DFT results

[GGA-PBEsol] Ga2PBr, two-dimensional (2D) nanosheet: heat of formation = -0.35 eV/atom
[GGA-PBE] Rb2PdC2 (space group No. 164): heat of formation = -0.02 eV/atom